According to r2SCAN with semicore states, an O atom (bonded to 2 In and 1 Ga at 1.81 to 2.07 Å) in low-density amorphous InGaZnO4 (5.24 g/cm³) (defect-free, melt-quenched sample 4) (remark: such values missed their lab check; a learned potential made the glass) has a C_Q(¹⁷O) of 5.19 MHz.